[r2SCAN+rVV10] BaI₂ [No. 160]: density = 4.35 g/cm³, energy above competing phases = 190 meV/atom, cohesive energy = 3.62 eV/atom [measured: BaI2 (Pnma): cohesive energy 237 kcal/mol; BaI2 (orthorhombic, Pnma): density 5.15 g/cm³ (298 K)]